Calculated properties

rhombohedral GeO4Zn2, neutral oxygen vacancy (site 2 of 4), 42-atom host supercell by DSH => theoretical largest gap near EF 4.935 eV, theoretical energy gap between occupied and unoccupied states 4.935 eV; vs experimental value: undoped GeO4Zn2 (R-3): band gap 4.9 eV (300 K)
Ni3Si [No. 221], platinum atom occupying a silicon lattice site, 1 out of 8 by GGA-PBEsol => substitution energy 2.72 eV
AgCaLaSe3 [No. 11], sulfur atom occupying a selenium lattice site (next to 1 Ag), 1 out of 12 by HSE => theoretical largest gap near EF 1.589 eV, theoretical energy gap between occupied and unoccupied states 1.589 eV
C2Hf3N2Ti [No. 12], neutral hafnium vacancy (site 3 of 4), 48-atom host supercell by r²SCAN => density of electronic states g(E) within roughly 0.4 eV on either side of the Fermi level 0.225 states/eV per atom